Computed values

Q: What does r2SCAN+D4 give for a (102) slab of AlC3Ho3 (Pmma)?
A: The γ_surf is 1.7 J m⁻².

Q: What does DFT (r2SCAN) give for a (110) slab of Al5Fe6Ga (Cmmm)?
A: The γ_surf is 2.1 J m⁻².

Task: estimate the r2SCAN+rVV10 result for a (103) slab of AgCuGeHgS4 (I-4).
Answer: γ_surf 0.6 J m⁻²

Q: What does DFT (r2SCAN) give for a (10-2) slab of Ca4Nb2O9 (P2_1/c)?
A: The γ_surf is 1.1 J m⁻².

Task: estimate the DFT (r2SCAN) result for a (201) slab of B20 rhodium silicide.
Answer: γ_surf 1.7 J m⁻²

Task: estimate the r2SCAN+rVV10 result for a (011) slab of CsHgPrSe3 (Cmcm).
Answer: γ_surf 0.5 J m⁻²

Task: estimate the r2SCAN+rVV10 result for a (001) slab of Cs2S4Zn3 (Ibam).
Answer: γ_surf 0.4 J m⁻²

Task: estimate the DFT (r2SCAN) result for a (110) slab of Hf4N2Tl (Cmcm).
Answer: γ_surf 1.6 J m⁻²

Task: estimate the DFT (r2SCAN) result for a (110) slab of B2Fe2Ta (I4/mmm).
Answer: γ_surf 3.0 J m⁻²

Task: estimate the DFT (r2SCAN) result for the (210) surface of A15 Zr3Sn (Pm-3n).
Answer: γ_surf 1.6 J m⁻²

Task: estimate the r2SCAN+rVV10 result for a (110) slab of Mg2SSe2Zn (Cmc2_1).
Answer: γ_surf 0.6 J m⁻²

Task: estimate the DFT (r2SCAN) result for a (102) slab of LuPt2Si2 (I4/mmm).
Answer: γ_surf 1.3 J m⁻²

Q: What does r2SCAN+D4 give for a (130) slab of AgBr3Hg (C2/m) (remark: perhaps lowered by a distortion)?
A: The γ_surf is 0.1 J m⁻².

Task: estimate the DFT (r2SCAN) result for a (21-30) slab of NiAs-type nickel antimonide (no spin).
Answer: γ_surf 1.0 J m⁻²

Q: What does DFT (r2SCAN) give for a (021) slab of CaGa3LaOS6 (P2_1)?
A: The γ_surf is 0.7 J m⁻².

Q: What does DFT (r2SCAN) give for a (100) slab of L12 Al3Lu (Pm-3m)?
A: The γ_surf is 1.4 J m⁻².

Q: What does DFT (r2SCAN) give for a (110) slab of Ag16Ga15InS8Se24 (P1)?
A: The γ_surf is 0.4 J m⁻².

Task: estimate the DFT (r2SCAN) result for a (012) slab of As12Be8P4SiSn7 (P1).
Answer: γ_surf 0.9 J m⁻²

Task: estimate the r2SCAN+rVV10 result for the (01-15) surface of AuSiP (R3m) (remark: may be polar).
Answer: γ_surf 1.1 J m⁻²

Task: estimate the DFT (r2SCAN) result for the (11-1) surface of Y15Ag16RhSe32 (P1).
Answer: γ_surf 0.6 J m⁻²

Q: What does r2SCAN+rVV10 give for a (111) slab of ErTl7 (Fm-3m)?
A: The γ_surf is 0.6 J m⁻².

Q: What does DFT (r2SCAN) give for a (100) slab of monoclinic gallium(III) sulfide (remark: may be polar)?
A: The γ_surf is 0.6 J m⁻².

Task: estimate the DFT (r2SCAN) result for a (1-20) slab of Lu4O12Zr3 (P-1).
Answer: γ_surf 1.1 J m⁻²

Task: estimate the r2SCAN+U result for a (10-14) slab of rhombohedral lanthanum ferrite.
Answer: γ_surf 1.1 J m⁻²

Q: What does DFT (r2SCAN) give for the (100) surface of Ba3PdZn2 (C2/m)?
A: The γ_surf is 0.2 J m⁻².

Task: estimate the DFT (r2SCAN) result for a (10-12) slab of BCo4U (P6/mmm).
Answer: γ_surf 2.3 J m⁻²

Task: estimate the DFT (r2SCAN) result for a (001) slab of Pb4Y5 (Cmce).
Answer: γ_surf 1.0 J m⁻²

Task: estimate the r2SCAN+rVV10 result for a (110) slab of CdHg2Te3 (Cc).
Answer: γ_surf 0.4 J m⁻²

Task: estimate the DFT (r2SCAN) result for the (001) surface of Sc3Rh2Ga9 (Immm).
Answer: γ_surf 1.2 J m⁻²

Task: estimate the DFT (r2SCAN) result for the (20-21) surface of Au2InGa2 (P63/mmc).
Answer: γ_surf 0.8 J m⁻²

Task: estimate the DFT (r2SCAN) result for a (112) slab of Ga2GeN4Zn (I-42m) (remark: may be polar).
Answer: γ_surf 2.5 J m⁻²

Q: What does DFT (r2SCAN) give for the (21-31) surface of LaNi2Rh3 (P6/mmm) (no spin)?
A: The γ_surf is 2.0 J m⁻².